{"compound": "GaP (001) (clean, 2x4 mixed-dimer reconstruction)", "system": "reaction Ga(C2H5)3(g) → Ga(C2H5)2* + C2H5* (dissociative adsorption; Ga(C2H5)2 goes to the P atom and C2H5 to the Ga atom) at the two atoms of one dimer (bare Ga and bare P), A = 2.36 nm² per surface cell", "method": "r²SCAN+rVV10", "length of the newly formed Ga-P bond in the product [Å]": 2.30, "length of the newly formed C-Ga bond in the product [Å]": 2.00}